La2RuIr3 (space group P63/mmc), (10-10) surface, 9.4 Å film; HSE06; E_vac − EF: 2.6 eV
tetragonal YCuOSe (space group P4/nmm, tetragonal); HSE06; calculated direct band gap: 2.394 eV; reciprocal of the direction-averaged inverse hole effective mass: 0.578 m₀ [lab value: optical gap 2.58 eV (polycrystal, bulk)]
Ti13Nb3 (space group Amm2), Ta substituting for Ti (site 1 of 7), 1 in 26; PBEsol; density of states within about 0.4 eV of the Fermi energy: 1.450 states/eV per atom
Ga8P3As4Sb (space group Pm), neutral P-on-As antisite (site 3 of 4), 32-atom cell, from the pure elements; PBEsol+D3(BJ) (remark: doubtful: it includes the strain energy of another functional's geometry); formation enthalpy: -0.1 eV
cubic CaLaPdAu(110) slab (space group F-43m, cubic), slab thickness = 5.1 Å; SevenNet-0 (machine-learned potential); E_surf: 0.4 J/m^2
NbRh (space group P2/m), Cu substituting for Rh (site 2 of 2), 1 in 12; LDA; density of states within about 0.4 eV of the Fermi energy: 0.928 states/eV per atom
Cs2In2As2S, (110) film, about 12 Å thick (on the ordered crystal's own axes); HSE06; valence band maximum below the vacuum level: 3.8 eV
orthorhombic Ca2Pd3AuGa4 (space group C222, orthorhombic), Sn_Ga (site 2 of 3), sublattice concentration 1/12; PBEsol; substitution energy E_sub: 0.1 eV